{"compound": "amorphous In-Ga oxide (In:Ga = 1:2)", "system": "O atom (of those within 4 Å) whose 1s level changes most at an O vacancy (charge 0)", "method": "r2SCAN with half a core hole", "remark": "such values missed their lab check; a learned potential made the glass; some sites may ionize in a larger cell; some sites include a lasting rearrangement of the glass", "center of gravity of the O K-edge absorption from 528 to 548 eV (mean of the 4 sites coordinated to 3 Ga, 1 eV broadening, energy scale calibrated to the measured ZnO peak) [eV]": 539.28, "O K-edge XAS centroid (528–548 eV, 1 eV broadening, calibrated to the measured ZnO peak), averaged over the 9 sites bonded to 2 In and 1 Ga [eV]": 538.73, "O K-edge XAS centroid (528–548 eV, 1 eV broadening, calibrated to the measured ZnO peak), averaged over the 3 sites bonded to 2 In and 2 Ga [eV]": 538.66, "O K-edge XAS centroid (528–548 eV, 1 eV broadening, calibrated to the measured ZnO peak), averaged over the 14 sites bonded to 1 In and 2 Ga [eV]": 539.08, "O K-edge XANES onset energy shift with respect to the same atom in the defect-free host, 33-site average [eV]": -0.32, "O K-edge absorption onset shift relative to the same atom without the defect, minimum over 33 sites [eV]": -0.91}
{"compound": "a-InGaO (In:Ga = 3:1)", "system": "random O atom, undefected", "method": "LAK with a full core hole on r2SCAN geometries", "remark": "such values missed their lab check; a learned potential made the glass", "center of gravity of the O K-edge absorption from 528 to 548 eV (mean of the 11 sites coordinated to 4 In, 1 eV broadening, energy scale calibrated to the measured ZnO peak) [eV]": 538.24, "O K-edge XAS centroid (528–548 eV, 1 eV broadening, calibrated to the measured ZnO peak), averaged over the 8 sites bonded to 1 In and 2 Ga [eV]": 538.60}
{"compound": "amorphous 3:2:1 indium-gallium-zinc oxide", "system": "O atom (of those within 4 Å) whose 1s level changes most at an O vacancy (charge +2)", "method": "r2SCAN with a full core hole", "remark": "such values missed their lab check; a learned potential made the glass; some sites aren't minima in HSE06; some sites include a lasting rearrangement of the glass", "center of gravity of the O K-edge absorption from 528 to 548 eV (mean of the 3 sites coordinated to 3 In, 1 eV broadening, energy scale calibrated to the measured ZnO peak) [eV]": 538.18, "O K-edge XAS centroid (528–548 eV, 1 eV broadening, calibrated to the measured ZnO peak), averaged over the 4 sites bonded to 3 In and 1 Ga [eV]": 538.62, "center of gravity of the O K-edge absorption from 528 to 548 eV (mean of the 3 sites coordinated to 4 In, 1 eV broadening, energy scale calibrated to the measured ZnO peak) [eV]": 538.28, "O K-edge XAS centroid (528–548 eV, 1 eV broadening, calibrated to the measured ZnO peak), averaged over the 3 sites bonded to 1 In and 2 Ga [eV]": 538.34, "spectral center of mass of the oxygen K-edge XAS within 528–548 eV, after 1 eV broadening and alignment to the measured ZnO peak, mean over the 5 oxygen sites whose bonded neighbors are 1 indium, 1 gallium and 1 zinc [eV]": 538.60, "spectral center of mass of the oxygen K-edge XAS within 528–548 eV, after 1 eV broadening and alignment to the measured ZnO peak, mean over the 3 oxygen sites whose bonded neighbors are 1 indium, 1 gallium and 2 zinc [eV]": 538.43}
{"compound": "a-InGaO (In:Ga = 1:5)", "system": "random O atom, undefected", "method": "LAK with a full core hole on r2SCAN geometries", "remark": "such values missed their lab check; a learned potential made the glass", "normalized first moment of the O K-edge absorption spectrum over 528–548 eV (1 eV broadening, calibrated to the measured ZnO peak, 64-site average) [eV]": 538.82, "lowest O K-edge XAS centroid among 64 sites (528–548 eV window, 1 eV broadening, aligned to the experimental peak of ZnO) [eV]": 538.21, "centre of gravity of the oxygen K-edge X-ray absorption from 528 to 548 eV, with 1 eV broadening and the energy scale set by the measured ZnO peak, largest of 64 site values [eV]": 539.71, "dispersion (1 s.d.) of oxygen K-edge X-ray absorption centroids across 64 sites [eV]": 0.28, "center of gravity of the O K-edge absorption from 528 to 548 eV (mean of the 37 sites coordinated to 3 Ga, 1 eV broadening, energy scale calibrated to the measured ZnO peak) [eV]": 538.93, "O K-edge XAS centroid (528–548 eV, 1 eV broadening, calibrated to the measured ZnO peak), averaged over the 21 sites bonded to 1 In and 2 Ga [eV]": 538.65}